Simulation summary

crystal	system	theory	remark	result
amorphous InGaZnO₄ generated with a cooling rate of 3 K/ps	O atom (bonded to 2 In and 2 Zn; 3.09 Å from the defect) at an O vacancy holding one H (charge -1; as H on metal; the missing O was bonded to 2 In and 1 Ga; nearest metals Ga at 1.5 Å, In at 1.8 Å, In at 2.3 Å, Zn at 3.1 Å and Zn at 3.2 Å)	r2SCAN meta-GGA	such values missed their lab check; a learned potential made the glass; it may ionize in a larger cell; metals trap two of the electrons, and in HSE06 such forms are almost never as stable as charge +1	C_Q(¹⁷O) 2.44 MHz; asymmetry parameter of the nuclear quadrupole interaction 0.21
amorphous multicomponent oxide with In, Ga and Zn cations in a mole ratio of 2:1:1	O atom (bonded to 1 In, 2 Ga and 1 Zn; 3.28 Å from the defect) at an O vacancy (charge 0; the missing O was bonded to 2 Ga and 1 Zn; nearest metals Zn at 1.5 Å, Ga at 1.6 Å, Ga at 2.3 Å, Ga at 2.5 Å and Ga at 3.4 Å)	HSE06 on r2SCAN geometries	such values missed their lab check; a learned potential made the glass	C_Q(¹⁷O) -1.72 MHz
amorphous Ga-Zn oxide (Ga:Zn = 1:1)	O atom (bonded to 1 Ga and 3 Zn at 1.91 to 2.19 Å), defect-free, quenched sample 2	r2SCAN with semicore states	such values missed their lab check; a learned potential made the glass	C_Q(¹⁷O) 4.65 MHz
amorphous multicomponent oxide with In, Ga and Zn cations in a mole ratio of 2:1:2	O atom (bonded to 1 Ga and 3 Zn at 1.90 to 2.13 Å), defect-free, quenched sample 3	LAK on r2SCAN geometries	such values missed their lab check; a learned potential made the glass	C_Q(¹⁷O) 1.89 MHz